DFT results

Compound & Method & Remark & Cahill-Pohl minimum thermal conductivity at room temperature [W/mK] & κ_min (Cahill-Pohl, high-T limit) [W/mK] & Compressional wave velocity [km/s] & Shear wave velocity [km/s] \\
\hline
amorphous Al54Y32Sr14 oxide & r²SCAN+rVV10 & a learned potential made the glass & 1.0 & 1.2 & 5.90 & 3.19 \\